Calculated properties

Within SevenNet-0+D3(BJ) (machine-learned potential), C₅H₇Br₂N₅ (No. 62) is found to have an enthalpy of formation of -0.29 eV per atom.
Al₁₀Cu₂NbTaTi₂ (No. 139) was studied in MACE-MPA-0 (machine-learned potential), where its lowest optical-branch frequency at the BZ center (negative for an imaginary mode) equals 64.11 cm^-1.
Within DFT-HSE06, Zn₂Cd₂MgO₅ (No. 5) (remark: doubtful: it includes the strain energy of another functional's geometry) is found to have a ΔE relative to the I-4m2 configuration of -2.439 meV/atom.
MgCu₆Ge (No. 38) was studied in DFT-r2SCAN, where its density equals 7.885 g/cc, its average nearest-neighbor distance ⟨d_NN⟩ equals 2.553 angstrom, its lattice parameter a equals 7.475 angstrom, its b-axis lattice constant equals 5.192 angstrom and its c-axis lattice parameter equals 15.57 angstrom.
Within WC, VNb₂N₃ (No. 155) (uniaxial [1-100] strain of +2.4%, laterally clamped) is found to have a D(E) averaged from about 0.2 eV below to about 0.2 eV above E_F of 0.150 states/eV per atom.
AuAg₃Sb₄Te₄ (No. 2) (P-1 configuration, 33% heteroatomic pairs) was studied in DFT-HSE06 (remark: doubtful: it includes the strain energy of another functional's geometry), where its enthalpy of formation equals -0.03 eV per atom.
PdPt₂Ta (No. 59) (-1.6% biaxial strain parallel to (001)) was studied in DFT-PBEsol, where its cell volume per atom equals 14.9 Å³/atom.
Within DFT-r2SCAN, C₃H₆MoN₂O₆ (No. 11) is found to have a directional harmonic mean hole mass ⟨1/m_h*⟩⁻¹ of 6.834 m_0.